Ca3F2N2Sr in R-3m, rhombohedral; HSE06; computed least direct gap: 2.91 eV; computed band gap with spin-orbit coupling: 2.83 eV; density: 3.48 g/cm³; energy above competing phases: 15 meV/atom
AlCs2InO4 in C2221, orthorhombic; HSE06; computed band gap: 4.5 eV
Ba2MoO5 in Pna21, orthorhombic; r²SCAN+U; volume: 15 Å³ per atom
K2TcO3F3 in P3m1; HSE06; computed band gap: 4.4 eV
Ba8O6Si in I4/mmm, tetragonal; r²SCAN; shear modulus: 25 GPa; Young's modulus: 65 GPa
AgGaO7V2 in P21/c, monoclinic; HSE06; volume: 14 Å³ per atom
AsAuSr2 in Fm-3m, cubic; G0W0 with spin-orbit coupling; computed band gap: 0.9 eV
MoGaB in Cmcm; r²SCAN; bulk modulus: 226 GPa
(101) beryllium hydrogen carbonate surface in C2221, orthorhombic; band alignment in G0W0 (on r²SCAN's bands); ionisation energy by G0W0 at the most stable face: 10.47 eV; electron affinity by G0W0 at the most stable face: 0.15 eV
CoGaO3 in C2/m, monoclinic; r²SCAN; density: 6.04 g/cm³; energy above competing phases: 58 meV/atom; cohesive energy: 4.87 eV/atom
NiMoO(PO4)2 in Pnma; r²SCAN+U; energy of a vacancy of O in a face: 1.82 eV
La4NO in P4/nmm, tetragonal; r²SCAN; formation energy: -1.5 eV per atom
In3GaN4 in Pmn21; r²SCAN; formation energy: -0.2 eV per atom
Sn4TeS3 in Pm; r²SCAN+rVV10; net magnetic moment: 0.0 μB per atom
(0001) K2Sc6Te9 surface in P-3m1, trigonal; r²SCAN+rVV10; surface energy: 0.7 J/m²
LiInF4 in Pbcn; HSE06; computed least direct gap: 6.63 eV